Calculations on layered NbLiO2 (+3% (0001) biaxial strain, out-of-plane dimension fixed) with GGA-PBEsol yield a lowest optical-branch frequency at the BZ center (negative for an imaginary mode) of 61.73 1/cm.
With r²SCAN, we obtain for rhombohedral Bi2Sr3O8 (R-3m) a lowest optical-branch frequency at the BZ center (negative for an imaginary mode) of -123.1 1/cm.
With GGA-PBEsol, we obtain for cubic GaAl3N4 (Pm-3m) (under 3 GPa pressure) a lowest optical-branch frequency at the BZ center (negative for an imaginary mode) of 230.2 1/cm.
Calculations on tetragonal GaZn2CuS4 (I-42m) (+2% axial strain along [001] at fixed cross-section) with r²SCAN yield a lowest optical-branch frequency at the BZ center (negative for an imaginary mode) of 88.08 1/cm, a one-third of the trace of the high-frequency dielectric tensor of 6.324 and a polarization-averaged long-wavelength refractive index of 2.515.
With optB88-vdW, we obtain for CuAu-ordered Ga2SbAs (P-4m2) (+1.6% biaxial strain in the (100) plane, other dimensions held) a lowest optical-branch frequency at the BZ center (negative for an imaginary mode) of 70.21 1/cm.
With Vashishta (force field), we obtain for coesite (SiO2) (biaxially strained by -1.5% in the (001) plane) a lowest optical-branch frequency at the BZ center (negative for an imaginary mode) of 72.81 1/cm.
With GFN1-xTB (tight binding), we obtain for Ga5AlN6 (Cm) a lowest optical-branch frequency at the BZ center (negative for an imaginary mode) of 96.40 1/cm.
With MACE-MPA-0 (machine-learned potential), we obtain for cubic RbS4I (F-43m) a lowest optical-branch frequency at the BZ center (negative for an imaginary mode) of -63.89 1/cm.
With PET-OMAD-S (machine-learned potential), we obtain for trigonal MgGeN2 (P3m1) (biaxially strained by +2% in the (0001) plane) a lowest optical-branch frequency at the BZ center (negative for an imaginary mode) of 166.5 1/cm.
Calculations on a two-dimensional structure of C (uniaxial Δa/a_0 = +3%, with a the shortest lattice vector) with LCBOP (force field) yield a lowest optical-branch frequency at the BZ center (negative for an imaginary mode) of 827.5 1/cm.
With GGA-PBE, we obtain for hexagonal In2MgSbP (P63mc) a lowest optical-branch frequency at the BZ center (negative for an imaginary mode) of 25.65 1/cm.
With r²SCAN, we obtain for hexagonal-diamond Ge (shear strain of +4.5% between the [1-100] and [0001] directions) a lowest optical-branch frequency at the BZ center (negative for an imaginary mode) of 51.49 1/cm.